Calculated properties

| formula | space group | system | method | result |
|---|---|---|---|---|
| B20 RuSi | - | pressure: 3 GPa | PET-OMat-S (machine-learned potential) | lowest zone-center optical phonon frequency (negative if imaginary) 129.7 cm-1 |
| Ta2N2PBr | No. 7 | - | PET-OMAD-S (machine-learned potential) | lowest zone-center optical phonon frequency (negative if imaginary) -212.9 cm-1 |
| GaAl2B2As5 | No. 44 | -3% strain applied along the [100] axis | DFT (r2SCAN) | lowest zone-center optical phonon frequency (negative if imaginary) 71.53 cm-1 |
| WTi3Si4 | No. 25 | - | PET-OMAD-S (machine-learned potential) | lowest zone-center optical phonon frequency (negative if imaginary) 126.2 cm-1 |
| rock salt NbC | - | under biaxial strain of -4.5% in the (111) plane, other dimensions fixed | MEAM (force field) | lowest zone-center optical phonon frequency (negative if imaginary) 509.4 cm-1 |
| ordered Cd0.5Zn0.5Se0.5Te0.5 | No. 160 | ε_biax = -1.2% in the (10-10) plane | DFT (PBE) | lowest zone-center optical phonon frequency (negative if imaginary) 60.98 cm-1 |
| TiSe2O6 | No. 14 | under biaxial strain of +3% in the (100) plane, other dimensions fixed | DFT (PBE) | lowest zone-center optical phonon frequency (negative if imaginary) 42.04 cm-1 |
| Zr3Si3N8 | No. 146 | - | PET-OMat-S (machine-learned potential) | lowest zone-center optical phonon frequency (negative if imaginary) 107.2 cm-1 |
| ordered InP0.25As0.5Sb0.25 | No. 25 | - | GFN1-xTB (tight binding) | lowest zone-center optical phonon frequency (negative if imaginary) -29.45 cm-1 |
| ordered Ge0.5Si0.5O2 | No. 65 | - | DFT (r2SCAN) | lowest zone-center optical phonon frequency (negative if imaginary) 194.7 cm-1; direction-averaged optical dielectric constant 3.608 |
| PtNiAl2 | No. 123 | - | CHGNet 0.3.0 (machine-learned potential) | lowest zone-center optical phonon frequency (negative if imaginary) 86.13 cm-1 |
| SrCaScGeO6 | No. 216 | - | MACE-MPA-0 (machine-learned potential) | lowest zone-center optical phonon frequency (negative if imaginary) -141.5 cm-1 |
| hcp Rh | - | pressure: 1.5 GPa | GFN1-xTB (tight binding) | lowest zone-center optical phonon frequency (negative if imaginary) 93.73 cm-1 |
| NbCu | No. 187 | - | MACE-MPA-0 (machine-learned potential) | lowest zone-center optical phonon frequency (negative if imaginary) 75.63 cm-1 |
| CuAgCl2 | No. 115 | pressure: 1 GPa | MACE-MPA-0 (machine-learned potential) | lowest zone-center optical phonon frequency (negative if imaginary) 32.13 cm-1 |
| Cd3Pb3Se2Te4 | No. 156 | - | PET-MAD-S 1.6 (machine-learned potential) | lowest zone-center optical phonon frequency (negative if imaginary) -28.05 cm-1 |